Crystal; Symmetry; System; Theory; Calculated largest Eg near the Fermi energy [eV]; Calculated energy gap between occupied and unoccupied states [eV]; net spin magnetic moment per cell [Bohr magnetons]; Maximum site-projected spin moment [Bohr magnetons]
InGa2Al4N7; R3m; neutral Al vacancy (site 3 of 4), 42-atom cell; HSE06; 1.152; 0.185; 3; 0.591